Q: What does HSE06 hybrid DFT give for Fe on Ga's site next to Li on Ga's site in wurtzite GaN (P63mc) (in its lowest form at each charge) (remark: its two charges lie on unlike sites or axes; not checked against measurements)?
A: The transition level above valence band (-1/-2) is 1.36 eV, the pressure coefficient of the transition level's height above the valence band (-1/-2) is 4 meV/GPa and the pressure coefficient of the transition level's depth below the conduction band (-1/-2) is 34 meV/GPa.

Task: estimate the r2SCAN with HSE06 band edges result for a platinum substitutional on hafnium in ordered Hf0.5Zr0.5O2 (Cmmm, #65) (remark: spin-orbit coupling matters here, and is left out; less sure for a partly filled d or f shell; a charge may not be stable; the host's gap may be too narrow).
Answer: transition level above valence band (0/-1) 3.25 eV, transition level below conduction band (0/-1) 2.05 eV, transition level above valence band (-1/-2) 3.39 eV and transition level below conduction band (-1/-2) 1.91 eV